First-principles data

MgZrIrAl [F4̄3m] by WC -> volume 16.4 Å³ per atom
HfWZr₂Si₄ [Pmm2] by r²SCAN -> volume 17.3 Å³ per atom